Calculated properties

[r²SCAN+rVV10] amorphous SiO2 with 2.1 OSiMe3 and 2.1 OH per nm², etch step (*O)3Si(OSi(CH3)3) + HF(g) → (*O)2SiF(OSi(CH3)3) + *OH (HF breaking the Si-O back bond), at the Si that starts bonded to O at 1.59, O at 1.61, O at 1.65 and O at 1.65 Å, whose 1.65 Å bond breaks, 1.45 nm² cell (remark: one patch of a glass that a learned potential made; one site of one small amorphous model): outward supercell dipole with surface-bound products minus that of the starting surface = -0.01 e Å
[r²SCAN+rVV10] germanium (100) surface in the 2×1 reconstruction with one hydrogen atom at each end of every dimer, etch step (*Ge)2(*GeH)Ge(CH3) + HCl(g) → (*Ge)2GeCl(CH3) + *GeH2 (HCl breaking the Ge-Ge dimer bond), lateral cell size: 1.28 nm²: change in outward dipole moment per cell from the initial surface to the transition state = -0.48 e Å, TS Hirshfeld charge (reacting Cl atom) = -0.28 e, TS Hirshfeld charge (reacting H atom) = -0.04 e, outward supercell dipole with surface-bound products minus that of the starting surface = -0.15 e Å
[r²SCAN+rVV10] silicon (100) surface in the 2×1 reconstruction with one hydrogen atom at each end of every dimer, etch step (*Si)2(*SiH)Si• + ClF3(g) → (*Si)2(*SiH)SiF + ClF2(g) (the dangling bond taking F from ClF3), lateral cell size: 1.18 nm² (remark: a structure isn't fully relaxed): Δμ per cell along the outward normal (final minus initial surface, any gaseous product removed) = -0.12 e Å
[r²SCAN+rVV10] hydroxylated m-HfO₂(-111) (2.3 terminal OH nm⁻², 2.3 bridging OH nm⁻²), reaction O-H* + AlBr3 → O-AlBr2* + HBr (first ligand exchange), computational cell spanning 1.31 nm^2 (remark: other bonds change too; the saddle covers only part of the step; the saddle may be that of another motion): change in outward dipole moment per cell from the initial surface to the transition state = -0.50 e Å
[r²SCAN+rVV10] Si₀.₅Ge₀.₅(100)(2×1) with two F per dimer (one on each atom), etch step H(g) → H (on the site's neighbour Ge), with the surface's Ge-Ge parted (the first reaction of H• near the Si-Ge back bond of (*Ge)(*GeF)(*Si)SiF), near the site: one Ge that starts bonded to Si at 2.39, Ge at 2.44, Ge at 2.44 and Ge at 2.45 Å, 1.22 nm² cell (remark: one random arrangement of the alloy): outward supercell dipole with surface-bound products minus that of the starting surface = -0.03 e Å
[r²SCAN+rVV10] bare a-Al₂O₃, etch step *AlCl2 + HCl(g) → *AlCl2-Cl + H (on 1 O) (HCl splitting its H-Cl bond; once the site has reacted with 2 HCl), at a site with one Al that starts bonded to O at 1.84, O at 1.87, O at 1.90, Cl at 2.12 and Cl at 2.39 Å, 1.11 nm² cell (remark: one patch of a glass that a learned potential made): outward supercell dipole with surface-bound products minus that of the starting surface = -0.01 e Å
[r²SCAN+rVV10] NH₂/NH-terminated β-Si₃N₄(0001) (6.0 NH₂/nm², 6.0 NH/nm²), etch step (*N)2(*NH)Si(CH3) + HF(g) → (*N)2(*NH)SiF + CH4(g) (HF replacing CH3), lateral cell size: 1.50 nm²: Δμ per cell along the outward normal (final minus initial surface, any gaseous product removed) = -0.18 e Å